Simulation summary

RPBE predicts that ZnMg2O3 (space group #164) has a ΔEf of -2.1 eV/atom.
CHGNet 0.3.0 (machine-learned potential) gives Cu3Au-type Ir3Nb an incompressibility of 261 GPa.
GGA-PBE gives ordered Cd0.75Zn0.25 (space group #221) an atomic volume of 21 Å^3/atom.
r2SCAN meta-GGA predicts that ordered GaP0.75As0.25 (space group #38) has a wavenumber of the lowest-lying optical phonon at the Brillouin zone centre (negative if imaginary) of 72.79 cm⁻¹, a ⟨ε∞⟩ of 9.819 and a directionally averaged long-wavelength refractive index of 3.134.